| Crystal | Space group | Case | Theory | Remark | Result |
|---|---|---|---|---|---|
| Ba2CuOsO6 | I4/m | - | OFR2 | - | density of electronic states g(E) within roughly 0.2 eV on either side of the Fermi level 0.676 states/eV per atom; spin polarisation of the electronic states near the Fermi level 54.82 %; highest spin moment of any atom 0.881 μ_B |
| Ti2Se3 | R-3m | +1% [11-20] uniaxial strain | r2SCAN+rVV10 | - | density of electronic states g(E) within roughly 0.2 eV on either side of the Fermi level 0.770 states/eV per atom; strain energy 0.579 meV/atom; applied uniaxial stress (σ > 0 for tension) 1.082 GPa |
| Ni3Au3Sn2 | Pm | -0.8% biaxial strain parallel to (001) | vdW-DF-cx | - | density of electronic states g(E) within roughly 0.2 eV on either side of the Fermi level 0.529 states/eV per atom |
| AgSn2Se3 | Immm | -2% biaxial strain parallel to (001) | DFT (r2SCAN) | - | density of electronic states g(E) within roughly 0.2 eV on either side of the Fermi level 0.319 states/eV per atom; strain energy 6.106 meV/atom; mean in-plane normal stress in the tension-positive convention -2.030 GPa |
| CdO | Fm-3m | - | TPSS | - | density of electronic states g(E) within roughly 0.2 eV on either side of the Fermi level 0.222 states/eV per atom; average Fermi velocity 2.217 10⁵ m/s |
| Fe3Co2 | P-3m1 | -1.5% biaxial strain parallel to (0001) | DFT (r2SCAN) | - | density of electronic states g(E) within roughly 0.2 eV on either side of the Fermi level 0.298 states/eV per atom; spin polarisation of the electronic states near the Fermi level -40.57 %; highest spin moment of any atom 2.986 μ_B |
| AlBiS | Cmc21 | -2% biaxial strain parallel to (001) | hybrid DFT (HSE06) | - | density of electronic states g(E) within roughly 0.2 eV on either side of the Fermi level 0.129 states/eV per atom |
| AsSe2 | R-3m | fixed SbSe2 cell | OFR2 | - | density of electronic states g(E) within roughly 0.2 eV on either side of the Fermi level 0.741 states/eV per atom |
| hexagonal close-packed Al | - | -1.6% [0001] uniaxial strain | hybrid DFT (HSE06) | - | density of electronic states g(E) within roughly 0.2 eV on either side of the Fermi level 0.361 states/eV per atom; average Fermi velocity 16.98 10⁵ m/s |
| Pt2Ge3 | P63/mmc | - | hybrid DFT (HSE06) | - | density of electronic states g(E) within roughly 0.2 eV on either side of the Fermi level 0.282 states/eV per atom |
| PtCu6Ga | P-6m2 | - | DFT (r2SCAN) | doubtful | density of electronic states g(E) within roughly 0.2 eV on either side of the Fermi level 0.319 states/eV per atom |
| Ir2Ge3 | C2/c | - | DFT (LDA) | - | density of electronic states g(E) within roughly 0.2 eV on either side of the Fermi level 0.262 states/eV per atom |